DFT results

MACE-MPA-0 (machine-learned potential) predicts that Zn4Ag4Ge (I4/mmm, No. 139) has an elastic stiffness coefficient c44 of 17.15 GPa, a Poisson's ratio from the Hill-averaged bulk and shear moduli of 0.399, an aggregate compressional wave velocity VP of 3.327 km/s, a polycrystalline transverse sound velocity of 1.365 km/s and a ΘD (elastic) of 180.6 K.